Computed values

formula & case & functional & remark & infrared intensity per cell, sum of the two in-plane polarizations [km/mol] \\
\hline
amorphous SiO2 with 4.1 OH per nm² & band of the C-C stretch of CH3 bonded to C (mixed with the N-C stretch of CH2 bonded to C and N; the lower in wavenumber of 2 such; one mode per cell) at the reacting site after the step O-H* + (O)2Hf(NEtMe)2* → (O)3Hf(NEtMe)* + HNEtMe (earlier: Hf(NEtMe)4 binds at O-H and loses NEtMe as HNEtMe, then the grafted group loses NEtMe as HNEtMe to another O-H), 1.5 nm² cell & PBEsol & not checked against measurements; one small patch, and a learned potential made the glass; the product may have lower forms; rough, from few k-points & 0.7 \\